Simulation summary

## bare ruthenium(0001), bis(ethylcyclopentadienyl)ruthenium adsorbed on a full inhibitor layer of (3-aminopropyl)triethoxysilane (bound by APTES → SiC9H22NO3* + ½ H2; 1.3 per nm²), supercell area of 1.57 nm²
r2SCAN+rVV10 results
remark: not checked against measurements
non-dissociative adsorption energy (negative if bound): -0.98 eV

## amorphous HfO<sub>2</sub> with 6.7 OH/nm², reaction Hf(NMe2)4 → HfC8H24N4(H)* (in which the surface's O-H bond parts, with what it took from the surface in brackets; Hf(NMe2)4 = tetrakis(dimethylamido)hafnium) at a full inhibitor layer of p-toluidine (bound by toluidine + OH* → C7H8N* + H2O; 4.2 per nm²), supercell area of 1.19 nm²
HSE06-D3(BJ)//r2SCAN+rVV10 results
remark: not checked against measurements; a product has no bond to the surface, and might desorb; one patch of a glass that a learned potential made; other bonds change too
adsorbed-product state energy with respect to the isolated reactants: 0.61 eV

## methylated amorphous SiO2 (a model of SiOCH), with 2.8 Si-CH3 and 1.4 OH per nm², carrying the product of O-H* + Mo(NMe2)4 → O-Mo(NMe2)3* + HNMe2, reaction Mo(NMe2)3* + H2 → MoH(NMe2)2* + HNMe2, 1.45 nm² cell, gas at 10 Pa
transition-state theory on rev-vdW-DF2//r2SCAN+rVV10 results
remark: not checked against measurements; a bond of the adsorbed molecule is much longer than in the gas; a structure isn't fully relaxed; one patch of a glass that a learned potential made; the reference surface isn't in its lowest form; the reference surface relaxed to a lower form; the slab may have a lower form
log10 of net reaction events per site per second at 150 °C, disregarding competing reactions: -10.6
log10 of net reaction events per site per second at 250 °C, disregarding competing reactions: -8.2
log10 of net reaction events per site per second at 350 °C, disregarding competing reactions: -6.6
log10 of net reaction events per site per second at 450 °C, disregarding competing reactions: -5.4

## pristine TiN(100), bis(ethylcyclopentadienyl)ruthenium adsorbed on a full inhibitor layer of methanesulfonic acid (bound by MeSO3H → CH3SO3* + ½ H2; 5.6 per nm²), surface cell area 1.78 nm², p = 10 Pa
transition-state theory on optB88-vdW//r2SCAN+rVV10 results
remark: not checked against measurements; with estimated vibrations
common logarithm of the fraction of sites occupied by the intact molecule at equilibrium at 250 °C, disregarding reactions: -6.9

## bare tungsten(110), tris(tert-butoxy)(hydroxy)silane adsorbed on a full inhibitor layer of butanethiol (bound by BuSH → C4H9S* + ½ H2; 6.1 per nm²), less one molecule per cell,, supercell area of 1.48 nm²
optB88-vdW//r2SCAN+rVV10 results
remark: not checked against measurements; the reference layer relaxed to a lower form
non-dissociative adsorption energy (negative if bound): -1.01 eV

## bare copper(111), reaction C6H5S* + H2 → PhSH + H* at a full inhibitor layer of benzenethiol (bound by PhSH → C6H5S* + ½ H2; 5.4 per nm²), supercell area of 1.48 nm²
r2SCAN+rVV10 results
remark: this method missed its lab check on layers' densities and losses; a higher saddle may lie on the way
transition-state energy referenced to the reactants at infinite separation: 0.96 eV
largest E<sub>a</sub> from a path minimum: 0.64 eV

## O-precovered Mo(110) (θ = 0.5 ML, threefold hollows, 2×1 structure), reaction RuCp2 → C10H9Ru* + H* (by C-H scission, with the H going to the surface's O; RuCp2 = bis(cyclopentadienyl)ruthenium), surface cell area 1.12 nm², p = 10 Pa
transition-state theory on rev-vdW-DF2//r2SCAN+rVV10 results
remark: this method missed its lab check on sticking probabilities; with estimated vibrations
log10 of the first-order rate constant for reaction of the adsorbed species, in s⁻¹, at 250 °C: 7.5